| crystal | space group | system | method | remark | result |
|---|---|---|---|---|---|
| tetragonal ZrO$_{2}$:Lu,Ta (P42/nmc, 12.5% Lu and 12.5% Ta relative to all cations) | - | 0 GPa, Zr$_{24}$Lu$_{4}$Ta$_{4}$O$_{64}$ quasirandom supercell, single configuration | r2SCAN+rVV10 | - | effective coordination number of Lu 7.6; mean bond length of Lu 2.278 Å; effective coordination number of Zr 6.8; mean bond length of Zr 2.156 Å; effective coordination number of Ta 4.8; mean bond length of Ta 1.947 Å |
| surface dissociation step SiCl$_{3}$CH$_{2}$CHCH$_{2}$* + * → SiCl$_{2}$CH$_{2}$CHCH$_{2}$* + Cl* on Co/Si-terminated CoSi(100) | - | - | harmonic transition-state theory on r2SCAN+rVV10//rev-vdW-DF2 | the same calculation in rev-vdW-DF2 missed its lab check on barriers; DFT didn't follow the whole path; the slab's lower magnetic state isn't used | log10 of the backward rate constant in s⁻¹ (300 °C, per site at unit coverages) -0.4; log10 of the reaction probability per collision from the gas (300 °C) 0.0 |
| the reaction MoCp(NO)* → Mo(NO)* + (Cp)* on Mo(110) | - | - | rev-vdW-DF2 | this method missed its lab check; the path may rise further; only an estimate, as no saddle converged | activation barrier from the adsorbed reactant 1.02 eV |
| Pt on free-standing pristine 1L h-BN under +6% biaxial strain (tensile) | - | at its adsorption site | r2SCAN+rVV10 | this method missed its lab check | distance from the sheet's mid-plane 1.91 Å |
| Ba3Al5 | P63/mmc | r2SCAN structure | HSE | - | product ρλ of resistivity and mean free path (constant mean free path, along a) 40.2 ×10⁻¹⁶ Ω m²; product ρλ of resistivity and mean free path (constant mean free path, along c) 25.3 ×10⁻¹⁶ Ω m²; product ρλ of resistivity and mean free path (constant mean free path, from the conductivity's mean over directions) 33.6 ×10⁻¹⁶ Ω m² |
| single titanium atom substituted into the platinum lattice 4.6 Å beneath the (111) face | - | - | rev-vdW-DF2 | this method missed its lab check on pure metals | substitution energy (Ti taken from solid Ti, Pt returned to solid Pt) -4.00 eV |
| OH-terminated amorphous InGaZnO$_{4}$ (6.9 OH nm⁻²) | - | surface In atom (bonded to 4 O, and to F of the adsorbate; 1.4 Å below the adsorbate-free surface's top heavy atom) beside intact adsorbed SiF4, coverage = 0.86/nm2 | HSE06 ΔSCF on r2SCAN+rVV10 geometries | its lab check passed, but had no case like this; one small patch, and a learned potential made the glass; the surface is metastable, as it has a lower form; its calibration, in a metal, may not carry over; a bond of the surface opens | core-level In 3d5/2 binding energy (from the vacuum level of the adsorbate-free surface, calibrated to one measured line) 450.22 eV |
| Ce:Hf$_{0.5}$Zr$_{0.5}$O$_{2}$ in the antipolar Pbca phase, 6.25 cation% Ce | - | polar-phase (001) in-plane lattice, ε$_{∥}$ = +1%, this phase in its lowest-energy epitaxial orientation, single quasirandom Hf$_{15}$Zr$_{15}$Ce$_{2}$O$_{64}$ supercell | r2SCAN+rVV10 | - | effective coordination number of O 3.4; mean bond length of O 2.154 Å |
| N occupying the oxygen site in amorphous 2:2:1 In-Ga-Zn oxide | - | 4-site average, replaced O surrounded by 1 In and 2 Ga | HSE | a learned potential made the glass; not checked against measurements, and a related check on crystals missed; a single hole may be bound too weakly | effective correlation energy U 0.41 eV |
| gaseous GaClBr2 | - | name: dibromochlorogallium | CCSD(T)//ωB97X-D3(BJ) | - | vertical ionization energy 11.10 eV |
| pair of neutral Rb and Hg atoms in vacuum | - | putative electronic ground state | scalar-relativistic r2SCAN | - | highest occupied orbital energy (0.35 Å apart) -4.65 eV; highest occupied orbital energy (0.4 Å apart) -2.26 eV; highest occupied orbital energy (0.45 Å apart) -2.34 eV; highest occupied orbital energy (0.5 Å apart) -3.03 eV; highest occupied orbital energy (0.6 Å apart) -3.29 eV; highest occupied orbital energy (0.7 Å apart) -2.93 eV |
| thermal ABC-type ALD of MoSi$_{2}$ (A = MoOCl$_{4}$, B = SiHCl$_{3}$, C = H$_{2}$) on Si-terminated tetragonal MoSi$_{2}$(112) | - | doses: 10 Pa for 2 s then 100 Pa for 10 s then 100 Pa for 10 s, with 5 s purges | a mean-field microkinetic model on rev-vdW-DF2 (worse than guessing on published processes) | this model missed its lab check; some by-products' volatility is assumed; saturation is unsure, as dense layers rebuild the surface; no growth of MoSi2, with solid SiO2 favoured; that may be false, as this functional puts deposition too far uphill | net Mo growth per cycle (200 °C) 0.00 atoms/nm²; net Si growth per cycle (200 °C) 0.00 atoms/nm²; net Mo growth per cycle (400 °C) 0.00 atoms/nm²; net Si growth per cycle (400 °C) 0.00 atoms/nm² |
| the reaction Ta(CH3C(CH2)CH3)(CH3)3Cl* → Ta(CH3)3Cl* + CH3C(CH2)CH3* on Al-terminated Al3Ta(110) | - | - | RPBE//rev-vdW-DF2 | - | activation barrier from the adsorbed reactant 0.21 eV |
| a-Al$_{2}$O$_{3}$ with 7.2 F/nm² | - | (dimethylamino)trimethylsilane adsorbed, 1.11 nm² periodic slab model | transition-state theory on HSE06-D3(BJ)//r2SCAN+rVV10 | not checked against measurements; one patch of a glass that a learned potential made; the slab has a lower form | Arrhenius activation energy of molecular desorption (250 °C) 1.76 eV; log10 of the rate constant of molecular desorption in s⁻¹ (150 °C) -1.1; log10 of the rate constant of molecular desorption in s⁻¹ (250 °C) 2.9; log10 of the rate constant of molecular desorption in s⁻¹ (350 °C) 5.6; log10 of the rate constant of molecular desorption in s⁻¹ (450 °C) 7.5 |
| one Ga atom on freestanding single-layer graphene hosting a DV(555-777) defect | - | saddle-point geometry for through-sheet diffusion | r2SCAN+rVV10 | - | distance from the sheet's mid-plane 1.01 Å; Bader charge of Ga 1.13 e; Hirshfeld moment of Ga 0.00 μB; net spin moment 0 μB; shortest Ga-C distance 1.91 Å; deformation energy of the sheet 8.32 eV |
| NH$_{3}$ binding to [Co(NH$_{3}$)(H$_{2}$O)$_{5}$]³⁺ in water (giving [Co(NH$_{3}$)$_{2}$(H$_{2}$O)$_{4}$]³⁺ + H$_{2}$O) | - | - | LC-ωPBE-D3(BJ)/SMD//B3LYP-D4 with no outer waters | the same calculation in ωB97M-V/SMD missed its lab check; the method's mean absolute error on like measurements is 8.8 log units | log10 of the binding constant at 25 °C 12.7 |